DFT results

compound & space group & case & theory & remark & result & measured \\
\hline
Fe$_{2}$MnGa & #123 & - & r²SCAN & - & magnetic moment 2.04 μ_B/atom & - \\
BiHf$_{3}$Si$_{3}$BO$_{16}$ & #115 & (110) face & r²SCAN+rVV10 & - & surface formation energy 1.33 J/m^2 & - \\
LiReAl$_{2}$ & #123 & - & r²SCAN & - & mass density 7.11 g/cm3; cohesive energy of the solid 4.26 eV per atom; D(E$_{F}$) 0.39 per eV per atom & - \\
Zn$_{4}$Be$_{6}$Ge$_{3}$Si$_{7}$N$_{20}$ & #4 & - & HSE & - & computed band gap 5.21 eV & - \\
sodium aluminate & #92 & - & r²SCAN & - & mass density 2.74 g/cm3; cohesive energy of the solid 5.40 eV per atom & NaAlO2 (β, Pna21): density 2.693 g/cm³ \\
TlInF4 & P21/m & - & r²SCAN+rVV10 & - & B$_{0}$ 40 GPa & - \\
Li$_{2}$ZnTi$_{21}$Se$_{42}$I & #146 & scheme: MBD-FI, parts: layers & HSE06+MBD-FI (on r²SCAN+rVV10's structures) & unreliable with an alkali metal & HSE06 exfoliation energy per unit area with many-body dispersion (MBD-FI) 6.0 meV/Å² & - \\
Hf$_{4}$ReMnIr$_{2}$ & #166 & (01-15) face, spin polarisation off & r²SCAN & - & E$_{vac}$ − E$_{F}$ 4.03 eV & - \\